Computed values

Calculations on K2MgSiO4 [No. 216] with PBE yield a density of 2.377 g/cc, an average nearest-neighbor distance ⟨d_NN⟩ of 2.106 Å, a length of lattice vector a of 8.162 Å and an average of the 4 shortest interatomic distances from the Si site of 1.636 Å.
With PBEsol, we obtain for Na6CTe [R-3m] a density of 2.101 g/cc, an average nearest-neighbor distance ⟨d_NN⟩ of 2.731 Å, a length of lattice vector a of 4.896 Å, a c of 31.69 Å and an average of the 8 shortest interatomic distances from the Te site of 3.315 Å.
With PBEsol, we obtain for LuTlTe2 [No. 140] a density of 8.142 g/cc, an average nearest-neighbor distance ⟨d_NN⟩ of 3.071 Å, a length of lattice vector a of 8.279 Å, a c of 7.552 Å and an average of the 4 shortest interatomic distances from the Lu site of 2.910 Å. Measurements on LuTlTe2 (α-NaFeO2 type, R-3m) find a density of 7.73 g/cm³ (X-ray density).
With PBEsol, we obtain for PbF2 [No. 136] a density of 6.689 g/cc, an average nearest-neighbor distance ⟨d_NN⟩ of 2.435 Å, a length of lattice vector a of 5.594 Å, a c of 3.890 Å and a minimum pair distance r_min around Pb sites of 2.435 Å. When PbF2 (phase not stated) is measured, the density is 8.445 g/cm³ (298 K).